Computed values

Within PBEsol on rescaled r²SCAN geometries, a free-standing 0.48 nm diameter [110] nanowire of W2N (I41/amd) (9 atoms per repeat, as W6N3, 300 K, current along the wire) (remark: not checked against measurements; partly reconstructed from the ideal cut; functionals differ widely on its moments) is found to have a conductance in the ballistic limit of 1.14 G₀, a Sharvin conductance per unit area of 0.497 ×10¹⁵ S/m², a conductance per unit cross section relative to bulk in the ballistic limit of 0.548 and a bulk-normalized conductivity (CRTA, same τ as bulk) of 0.345.
Within r²SCAN ΔSCF on r²SCAN+rVV10 geometries, an F atom (bonded to 2 Zn of the surface) of reacted NF3 (split into NO (with O from the slab, on O) and 3 × F (on Zn)) on hydroxylated (0001) slab of wurtzite ZnO (bridging OH: 5.6 nm⁻²) (surface coverage 0.92 nm⁻²) (remark: its lab check passed, but had no case like this; the slab has an unscreened polarization field; the slab's own field lowers the top's lines by roughly 0.2 eV against the substrate's; other products may be lower) is found to have a binding energy Eb of the fluorine 1s level with respect to the vacuum level of the surface without adsorbates (calibrated to one measured line) of 686.62 eV.
The recoil ejection of F from the surface of clean Al(110) surface after addition of 26.7 F/nm² (fluorine at the very top of the slab, attached through 2 F–Al bonds, recoiling perpendicularly outward, 0 K, 0.90 nm² cell) was studied in r²SCAN (remark: this method missed its lab check on differences between elements' cohesive energies), where its frozen-geometry removal energy E_rem of neutral F equals 7.87 eV.
Within HSE, an Al substitutional on Y paired with an Al substitutional on Y (AlY–AlY) in cubic Y2O3 (charge -1, spin 1/2, on the Y site with 6 O at a mean 2.28 Å and the Y site with 6 O at a mean 2.28 Å, about C1 symmetry, nucleus: Y with 6 O at 2.23 to 2.39 Å, 3.76 Å from the atom with the most spin) is found to have a ∫(ρ↑ − ρ↓) dV over the atom's Voronoi cell of 0.180 electrons, a s-orbital spin population in the atom's PAW sphere of 0.009 electrons, a net p-electron spin within the atom's projector augmented-wave sphere of 0.031 electrons, a d-projected spin magnetization within the atom's PAW sphere of 0.075 electrons and a f-orbital spin population in the atom's PAW sphere of 0.004 electrons.
Mo_Si in C54-TiSi2(131) (Si/Ti termination, site depth 0.5 Å) (cell edges a₀ < b₀ < c₀) was studied in rev-vdW-DF2, where its height h of Mo above the top atoms of the bare surface equals -0.51 Å, its distance of Mo from the ideal lattice position equals 0.37 Å, its d_min(Mo–Si) equals 2.46 Å, its d_min(Mo–Ti) equals 2.56 Å, its QTAIM charge of Mo equals -0.07 e and its largest shift in a host atom's position equals 0.28 Å.
the reaction MoHCp(CO)3* → MoH(CO)3* + (Cp)* on Mo(110) precovered with 1.7 (Cp) per nm² (1.75 nm² cell) was studied in harmonic transition-state theory on optB88-vdW//rev-vdW-DF2 (remark: the same calculation in rev-vdW-DF2 missed its lab check on clean surfaces' barriers; only an estimate, as no saddle converged; may be too fast, as any rise to the separated fragments isn't counted), where its log₁₀ of the reaction probability per gas-surface collision at 300 °C, without blocking by the layer equals 0.0.
the gas-phase abstraction Mo((CH3)3CN)2(N(CH3)2)2 + CH3 → Mo(CH3C(CH2)(CH3)N)((CH3)3CN)(N(CH3)2)2 + CH4 was studied in ωB97X-D3(BJ) (remark: a species has a lower, rearranged form), where its entropy change of the reaction at 298 K and 1 bar equals 4.9 J/(mol K) and its zero-point energy difference (products minus reactants) equals 1.4 kJ mol⁻¹.
Within r²SCAN, TiB2 (#191) (AlB2 prototype, [0001] tensile loading, all other stresses zero) is found to have a σ_true at 15% tensile strain of 47.9 GPa, a σ_true at 17.5% tensile strain of 52.3 GPa, a σ_true at 20% tensile strain of 55.7 GPa, a σ_true at 22.5% tensile strain of 58.5 GPa and a σ_true at 25% tensile strain of 60.7 GPa.
Within HISS, a Zr substitutional on Si paired with a missing Si atom (ZrSi–VSi) in low quartz (SiO2) (net magnetization 0 μB (q = -2), 1 μB (q = -3), metastable geometry for q = -2) (remark: it has rearranged away from the named sites; the same atoms are lower as another defect; one charge is never the lowest (negative U); an unsure charge correction) is found to have a ΔQ (-2/-3) of 10.24 amu^½ Å and a peak atomic displacement for the -2/-3 charge-state pair of 1.05 Å.
Within LDA, wurtzite AlN with Fe on 8.33% of the cation sites (stress-free, one quasi-random Al44Fe4N48 cell, lowest unconstrained path found for polarization reversal in 48 formula units) (remark: not checked against measurements) is found to have a polarization reversal barrier of 93.1 meV per formula unit.
Within LDA on r²SCAN+rVV10 geometries, a short-circuited CoSi2(001)/Hf0.5Zr0.5O2(001)/CoSi2(001) capacitor with a ferroelectric Pca2_1 film and Si-terminated electrodes (8 cation planes thick, ordered alloy, fluorite-type CoSi2 strained to fit the film, abrupt single-domain model, polarization counted from cubic fluorite, with 1/2 N added for each outermost cation at its top interface, polarized away from the top interface) (remark: not checked against measurements; the electrode is strained by up to 5.1%) is found to have a ΔΦBn (top interface, vs. stoichiometric interface) of -0.27 eV.
Within LAK on r²SCAN geometries, an O atom (bonded to 2 In and 2 Zn at 2.03 to 2.26 Å) in amorphous In-Zn oxide (In:Zn = 1:2) (defect-free, quenched sample 3) (remark: such values missed their lab check; a learned potential made the glass; the sign means little, as η is near 1) is found to have a nuclear quadrupole coupling constant C_Q of ¹⁷O of 1.80 MHz.